Simulation summary

Crystal, System, Theory, Remark, Solute segregation energy from its most stable site in bulk Ru to the most favourable segregation site (negative for exothermic segregation) [eV]
B at the (11-24)[1-100] symmetric tilt grain boundary in hcp Ru, 1.55 solute atoms per nm², DFT-PBEsol, the same calculation in r2SCAN missed its lab check, -2.52